Simulation summary

formula; space group; system; theory; result
YCu6Ga6; C2/m; neutral Ga vacancy (site 2 of 3), 26-atom cell; HSE06; density of states within about 0.4 eV of the Fermi level 0.257 states/eV per atom
triclinic As₂Te₃; P1̄; Bi(Te) (6-fold site), 1 in 21; HSE06+D3(BJ); calculated gap between filled and empty levels 0.000 eV
orthorhombic AgSbS; Pnma; (100) surface plane, 12.3 Å film; LDA; calculated band gap 0.32 eV
orthorhombic Ag₃TeSe₄; Pmn2₁; (110) surface plane, 11.0 Å film; r2SCAN; ionization energy 5.48 eV
tetragonal intermetallic CaScPt₂Al; I4̄m2; Hᵢ×, 25-atom cell, from the pure elements; r2SCAN; formation energy -0.03 eV
orthorhombic MoSTe; Imm2; -; r2SCAN+rVV10; calculated band gap 0.85 eV
VCo4Ga3; I4/mmm; -; MACE-MPA-0 (machine-learned potential); formation energy -0.29 eV per atom
tetragonal intermetallic TaV₂Co₅; I4/mmm; (100) surface plane, 9.0 Å film; HSE06; work function 4.46 eV
tetragonal intermetallic WIr₈; I4/mmm; (001) surface plane, 7.7 Å film; PBEsol; work function 5.47 eV
orthorhombic intermetallic Zr₆IrCu₅; Cmmm; (010) surface plane, 13.6 Å film; r2SCAN+SOC; density of states within about 0.2 eV of the Fermi level 0.943 states/eV per atom
AgSbO2; P21/m; -; PBEsol; static dielectric constant 14.1
tetragonal Ca₃PBrCl₂; P4/mmm; -; r2SCAN; formation energy -2.24 eV per atom
rhombohedral intermetallic Mg₂ScNi₉; R3̄m; Ca(Mg), 1 in 6; r2SCAN; substitution energy 0.27 eV
MgAl2O4 spinel; Fd-3m; Pd substituting for Al, 1 in 16; BLYP; "net spin moment of the cell 1 μB; largest spin moment on one atom 0.532 μB"
2H-MoSe₂; -; Pd(Mo), 1 in 8; rVV10; calculated gap between filled and empty levels 0.000 eV
Co4N; Pm-3m; Ni substituting for Co (12-fold site), 1 in 32; TM; "density of states within about 0.4 eV of the Fermi level 1.030 states/eV per atom; spin polarisation near the Fermi level -72.98 %; net spin moment of the cell 49.61 μB; largest spin moment on one atom 1.994 μB"